Calculated properties

Within r2SCAN, KC3ON4H (space group C2/c) (spin polarisation off) is found to have a volume per atom of 12 A^3/atom.
CuAl2O3(OH) (space group P21/c) was studied in r²SCAN+D4, where its volume per atom equals 9 A^3/atom.
Within r2SCAN, ThPtSi (space group F-43m) (spin polarisation off) is found to have a ΔH_f of -1.0 eV atom⁻¹.
A neutral O vacancy in Li2Mg3ZrO6 (space group C2/m) (O-rich) was studied in HSE06, where its defect formation enthalpy ΔH_f equals 6.9 eV.
Within Boltzmann transport at a constant relaxation time (r²SCAN's bands fitted to HSE06's, with spin-orbit coupling), HfAl4C4 (space group P-3m1) (temperature: 300, bands: hse06, doping: 20) is found to have a CRTA Seebeck coefficient α at an n-type carrier density of 10²⁰ cm⁻³ and 300 K of -150 μV/K, a conductivity effective mass at an electron concentration of 10²⁰ cm⁻³ and 300 K of 0.38 mₑ, a complexity factor (n-type, 10²⁰ carriers/cm³, 300 K) of 6.4, an n-type PF_max (300 K, τ = 10 fs) of 17.4 μW/(cm K²), a doping-optimised n-type power factor along the most favourable axis at room temperature for a 10 fs scattering time of 26.1 μW/(cm K²) and a best-to-worst-axis S²σ ratio at room temperature, at the electron concentration that maximises the best-axis S²σ of 43.3.
Within r²SCAN+rVV10, Sr3P2H4 (space group C2/m) is found to have a volume per atom of 19 A^3/atom.
Within G0W0 with spin-orbit coupling, Ba2SnSe3F2 (space group Pnma) is found to have a theoretical bandgap energy of 3.3 eV. Experimentally, Ba2SnSe3F2 (orthorhombic) has a band gap of 2.49 eV.
Within r2SCAN, Nb2AuC (space group R-3m) is found to have a G-modulus of 75 GPa and a Young's modulus (Y) of 200 GPa.
Cu3Zn2TaO6 (space group C2/m) was studied in the study of doping limits (r²SCAN, against HSE06's band edges), where its p-type pinning level E_pin − E_VBM equals 0.09 eV and its n-type doping limit (E_CBM − E_F) equals 1.73 eV.
The (111) facet of YBi3O6 (space group Ia-3) was studied in r2SCAN, where its E_vac − E_VBM equals 5.1 eV.
NaTh2S3 (space group P63/mmc) was studied in r2SCAN, where its mass density equals 6.75 g/cm³, its energy relative to competing phases equals 142 meV per atom, its cohesive energy equals 5.49 eV atom⁻¹ and its electronic DOS g(E_F) equals 0.44 per eV per atom.
Within r2SCAN, HfTi2TaAu2N2 (space group P21/m) is found to have a G-modulus of 67 GPa and a Young's modulus (Y) of 179 GPa.
CuIr15O36 (space group P2/m) was studied in r2SCAN, where its ΔH_f equals -0.8 eV atom⁻¹.
CrBe31C16 (space group I-43m) was studied in r2SCAN (remark: the magnetic order is undecided), where its magnetic moment per atom equals 0.1 μB per atom.
Co5As2 (space group P63cm) was studied in r2SCAN, where its mass density equals 9.11 g/cm³, its energy relative to competing phases equals 134 meV per atom, its cohesive energy equals 4.18 eV atom⁻¹ and its electronic DOS g(E_F) equals 0.65 per eV per atom.
Within r2SCAN, Pt5Sb3 (space group Pbam) is found to have a magnetic moment per atom of 0.0 μB per atom.
Within HSE06, LuSBr (space group Pmmn) is found to have a ΔH_f of -2.2 eV atom⁻¹.
Within HSE06, Bi8O13 (space group P1) is found to have a theoretical lowest direct bandgap of 2.54 eV.
Within r2SCAN, Zr16ZnAl3C13S7 (space group P3m1) (spin polarisation off) is found to have a mass density of 5.54 g/cm³, a cohesive energy of 6.69 eV atom⁻¹ and an electronic DOS g(E_F) of 0.164 per eV per atom.
Within r2SCAN, PbTiO3 (lead(II) titanate) (space group R-3) is found to have a magnetic moment per atom of 0.0 μB per atom.
Ta5S8 (space group C2/m) was studied in r²SCAN+rVV10, where its maximum local magnetic moment equals 0.23 Bohr magnetons, its J_s equals 0.00 T, its absolute DOS spin polarization at E_F equals 0.00 % and its magnetic energy difference ΔE = E_other − E_FM (lowest-energy other order) equals -6 meV per magnetic atom.
Within a learned potential, on a structure that the potential relaxed and DFT didn't, Mg2Pd2Ga (space group P4/mbm) is found to have a MLIP-relaxed volume (no DFT relaxation) of 16.81 A^3/atom, an E_f (MLIP energy and geometry, not DFT-relaxed) of -0.614 eV atom⁻¹ and a ΔE_MLIP vs. competing phases (MLIP-relaxed, not DFT-relaxed) of 62 meV per atom.
The (21-30) facet of PtTe (space group P63/mmc) was studied in r2SCAN (remark: perhaps lowered by a distortion), where its E_surf equals 0.4 J/m^2.
YCuMg3S5 (space group P3m1) was studied in r2SCAN, where its bulk elastic modulus equals 74 GPa.
The (111) facet of Ti2Co2SnTe (space group I-42d) (spin polarisation off) was studied in r2SCAN (remark: may be polar), where its E_surf equals 1.9 J/m^2.
Within r²SCAN+rVV10, ordered Cd0.5Zn0.5SnAs2 (space group I-4) is found to have a magnetic moment per atom of 0.0 μB per atom.
The (103) facet of Nd2CuGa3 (space group Imm2) was studied in PBEsol, where its E_surf equals 1.3 J/m^2.
Within r2SCAN, alpha-elemental tin (space group Fd-3m) is found to have a magnetic moment per atom of 0.0 μB per atom.
AgTa3Se6 (space group Cmc21) was studied in r2SCAN, where its G-modulus equals 22 GPa and its Young's modulus (Y) equals 57 GPa.
CaCoSi2 (space group Cmcm) was studied in r2SCAN, where its volume per atom equals 17 A^3/atom.
Within r²SCAN+U, Ti3O4 (space group C2/m) is found to have a G-modulus of 81 GPa and a Young's modulus (Y) of 207 GPa.
H at an interstitial site (H_i) in Sc12V8C19 (space group R-3m) was studied in r2SCAN, where its interstitial hydrogen binding energy equals 1.19 eV, its effective volume of one added hydrogen atom equals -1.0 Å3 and its net cell magnetic moment change ΔM for one added H atom equals 0.00 Bohr magnetons.